Calculated properties

| Crystal | Symmetry | Case | Theory | Result |
|---|---|---|---|---|
| Al1 Ga1 Se2 Te2 Zn1 | P1 | - | HSE06 hybrid DFT | computed band gap Eg 2.38 eV |
| Ge3 Ir4 La2 Pd1 | P-4m2 | Mössbauer hyperfine parameters of 193Ir | r2SCAN meta-GGA | average isomer shift relative to Ir metal 0.17 mm/s |
| NbNiCuZn | F-43m | - | r2SCAN meta-GGA | lightness in the CIE L*a*b* color space 77; CIE a* 2; b* value -1; C* (CIELAB color) 2 |
| MnPd5In2 | Fmmm | - | r2SCAN meta-GGA | Fermi-level density of states 0.31 per eV per atom |